| Formula | System | Method | Remark | Result |
|---|---|---|---|---|
| N impurity at the coincidence-matched Cu(111)/bilayer-graphene heterointerface | most stable site, one solute atom per 0.66 nm², matched at 12:13 surface cells, rotated by 16.1°, graphene strained by -1.5% and -1.5% | r²SCAN+rVV10 | an idealized interface, with no sites tried inside the graphene | shortest N-Cu distance from the solute 1.80 Å; Bader charge of the N solute -1.00 e; Hirshfeld magnetic moment of the N solute 0.00 μB; Voronoi volume of the N solute 11.4 Å³ |
| N at the fcc Cu Σ27(115)[1-10] symmetric tilt grain boundary | preferred segregation site, areal solute density 1/1.00 nm⁻² | r2SCAN | - | shortest N-Cu distance from the solute 1.92 Å; Bader charge of the N solute -1.24 e; Voronoi volume of the N solute 7.6 Å³ |